Crystal; Symmetry; Case; Theory; Remark; Result
rhombohedral lanthanum aluminate; R3̄c, No. 167; Hf–Sr defect pair (HfAl–SrLa), in its lowest form at each charge; HSE; "rough, as the host's stress is far from linear; the supercell may bias an open shell's anisotropy; not checked against measurements"; "rate of change of the formation energy with equibiaxial tensile strain in (001), charge +2, Fermi level at the top of the valence band -374 meV/%; dE_f/dε for uniaxial stress ∥ [100] (ε > 0 in tension, q = +2, E_F = E_VBM, min. over orientations) -142 meV/%; upper limit over orientations of the formation energy vs. tensile strain slope, uniaxial stress along [100], charge +2, Fermi energy at the valence band edge -50 meV/%"
monoclinic HfO2; P21/c; Mg on Hf's site next to W on Hf's site, in its lowest form at each charge; DD-r2SCAN; "the supercell may bias an open shell's anisotropy; not checked against measurements"; "rate of change of the formation energy with equibiaxial tensile strain in (001), charge -1, Fermi level at the top of the valence band 89 meV/%; formation energy change per unit tensile strain under [100] uniaxial stress, q = -1, E_F at the valence band maximum -15 meV/%"